Computed values

- monoclinic Pt2Ir2GeSi3 (Pm, monoclinic), in the Pt2Ni2GeSi3 lattice: DFT (PBE) density of electronic states g(E) within roughly 0.2 eV on either side of the Fermi level 0.158 states/eV per atom
- SrGa2 (P6/mmm), -0.8% uniaxial strain along [1-100]: DFT (PBEsol) density of electronic states g(E) within roughly 0.2 eV on either side of the Fermi level 0.439 states/eV per atom, average Fermi velocity 5.622 10⁵ m/s, energy difference ΔE with respect to the unstrained lattice 0.565 meV atom⁻¹, uniaxial stress (tension positive) -0.926 GPa